First-principles data

With HISS, we obtain for the stannite-type CuZn2InS4(100) surface (13.6 Å thin film) a calculated minimum direct energy gap of 2.812 eV.
With HSE06 hybrid DFT, we obtain for Ti4Ta4C7N (Fdd2, #43) (distant pair) (remark: doubtful: it includes the strain energy of another functional's geometry) an energy change ΔE on forming the pair from isolated defects of 0.091 eV.
With MACE-MPA-0 (machine-learned potential), we obtain for Au substituting for Pt in Ti6PtSn (Pm-3) (1 in 4) a substitution energy of 1.24 eV.
With HSE06 hybrid DFT, we obtain for the HfTiAg2(110) surface (P4mm, #99) (4.7 Å thin film) a calculated electronic band gap of 0.00 eV.
Calculations on the Ti2NbPd8(100) surface (C2/m, #12) (13.2 Å thin film) with mBEEF yield a density of electronic states g(E) within roughly 0.2 eV on either side of the Fermi level of 0.652 states/eV per atom.
With rMS-RPBEl, we obtain for Br replacing S (site 2 of 3) in gamma-lithium thiophosphate (1/16 substitution) (remark: doubtful: it includes the strain energy of another functional's geometry) a substitution energy of 0.61 eV.
With DFT (PBEsol), we obtain for PtPd9Bi2 (P4/mmm, #123) a density of electronic states g(E) within roughly 0.4 eV on either side of the Fermi level of 0.992 states/eV per atom.
With HSE06 hybrid DFT, we obtain for neutral Ga on the In site in Ti2Pd2InGa (P-6m2, #187) (36-atom simulation cell, with respect to the elemental phases) (remark: doubtful: it includes the strain energy of another functional's geometry) an energy of formation of -0.74 eV.